DFT results

crystal, functional, remark, result
CH3NH2* → CH2NH2* + H* on Ru(10-15), RPBE//rev-vdW-DF2, -, forward activation barrier from the adsorbed reactant 0.70 eV; apparent activation energy relative to the gas-phase reactant -0.17 eV
CH2CHCC* → CHCHCC* + H* on Mo(110), optB88-vdW//rev-vdW-DF2, the same calculation in rev-vdW-DF2 missed its lab check, forward activation barrier from the adsorbed reactant 0.57 eV